First-principles data

ScHfZn3 (Cmcm) by r2SCAN meta-GGA → interband ε2 (0.5 eV) 81, interband ε2 (0.75 eV) 56, interband ε2 (1 eV) 33, interband ε2 (1.25 eV) 17, interband ε2 (1.5 eV) 17, interband ε2 (2 eV) 12
V5P3 (P6_3/mcm) by r2SCAN meta-GGA → plasma frequency 2.58 eV, rms Fermi velocity 2.00 ×10⁵ m/s, resistivity times mean free path 16.8 ×10⁻¹⁶ Ω m², lowest plasma frequency 2.39 eV, highest plasma frequency 2.92 eV, resistivity times mean free path along best axis 14.2 ×10⁻¹⁶ Ω m²
CdAl2SiO6 (C2/c) by r2SCAN meta-GGA → formation energy -2.78 eV per atom
PaO2Br (Cmcm) by r2SCAN+rVV10 shifted to the HSE06 gap → onset of direct absorption at 1 per μm 4.03 eV, calculated onset above band gap 0.19 eV, onset of direct absorption at 10 per μm 4.17 eV, direct absorption at 589 nm 0.00 per μm, efficiency of an ideal solar cell 0.5 μm thick by direct absorption 0.0 %
TaNb12In3 (Pmmm) by r2SCAN meta-GGA → width of hyperbolic range 0.00 eV, mean interband ε2 from 800 to 2500 nm 60
Fr2KGdAt6 (Fm-3m) by r2SCAN + SOC → spin magnetisation 0.15 T
C2H10N2Nd2O16S4 (P-1) by r2SCAN+rVV10 → bulk over shear modulus 2.20, longitudinal sound speed 4.81 km/s, transverse sound speed 2.56 km/s, mean sound speed 2.86 km/s, Debye temperature 392 K, minimum lattice thermal conductivity 1.2 W/(m K)
ScPt2In (Cmcm) by r2SCAN meta-GGA → volume 18.6 Å³ per atom
V6Ru5Pt (Immm), 99Ru Mössbauer spectroscopy by r2SCAN meta-GGA → mean isomer shift against Ru metal 0.08 mm/s
YMgZn2 (Fm-3m) by r2SCAN meta-GGA → mean Bader charge (Y) 1.46 e, mean Bader charge (Mg) 1.51 e, mean Bader charge (Zn) -1.48 e
Mn2NiCuN (P4/mmm) by r2SCAN meta-GGA → absorption of a small sphere in water (400 to 700 nm) 14 μm²/μm³, absorption of a small sphere in water (700 to 1350 nm) 7.4 μm²/μm³
La6PtSe2S3 (C2/m) by r2SCAN+rVV10 → mean Bader basin volume (La) 22.7 Å³, mean Bader basin volume (Pt) 34.7 Å³, mean Bader basin volume (Se) 32.0 Å³, mean Bader basin volume (S) 28.5 Å³